Simulation summary

With PET-OMat-S (machine-learned potential), we obtain for tetragonal SrGaAlS$_{4}$ in P4/nbm, No. 125 a heat of formation of -1.31 eV per atom.

Calculations on orthorhombic PtRh$_{2}$Cd in Cmmm, No. 65 with DFT (r2SCAN) yield a heat of formation of -0.06 eV per atom.

Calculations on monoclinic Hg$_{3}$ZnS$_{3}$Se in Pm, No. 6 with DFT (r2SCAN) yield a heat of formation of -0.39 eV per atom.

Calculations on tetragonal SrCuIn$_{2}$Sn in I4mm, No. 107 with DFT (PBEsol) yield a heat of formation of -0.37 eV per atom.

Calculations on AuGaS2 in R-3m with hybrid DFT (HSE06) yield a heat of formation of -0.47 eV per atom.

With r2SCAN+SOC, we obtain for NbVRuC in P-6m2 a heat of formation of -0.41 eV per atom.

With DFT (PBEsol), we obtain for trigonal ZrTi$_{4}$NbN$_{6}$ in P3m1, No. 156 a heat of formation of -1.78 eV per atom.

Calculations on cubic TaIrSi in F$\bar{4}$3m, No. 216 with DFT (PBEsol) yield a heat of formation of -0.72 eV per atom.

Calculations on orthorhombic TiCu$_{4}$Al in Cmmm, No. 65 with MACE-MPA-0 (machine-learned potential) yield a heat of formation of -0.19 eV per atom.

Calculations on rhombohedral Zr$_{2}$NbMo$_{3}$ in R$\bar{3}$m, No. 166 with PET-OMAD-S (machine-learned potential) yield a heat of formation of -0.09 eV per atom.

With hybrid DFT (HSE06), we obtain for monoclinic InAl$_{2}$NAs$_{2}$ in Cm, No. 8 a heat of formation of -0.47 eV per atom.

Calculations on tetragonal Al$_{3}$B$_{2}$As$_{5}$ in I$\bar{4}$m2, No. 119 with PET-MAD-S 1.6 (machine-learned potential) yield a heat of formation of -0.23 eV per atom.

Calculations on tetragonal Na$_{2}$AlGaSe$_{4}$ in I$\bar{4}$2m, No. 121 with r2SCAN+SOC yield a heat of formation of -1.10 eV per atom.

With MS1, we obtain for In2Ga3AlP6 in P3m1 a heat of formation of -0.38 eV per atom.

Calculations on triclinic NaSr$_{2}$InI$_{5}$Br in P1, No. 1 with DFT (PBEsol) yield a heat of formation of -1.56 eV per atom.

Calculations on trigonal Ca$_{3}$Ga$_{3}$Ge$_{2}$SbO$_{14}$ in P321, No. 150 with rVV10 (remark: doubtful: it includes the strain energy of another functional's geometry) yield a heat of formation of -2.26 eV per atom.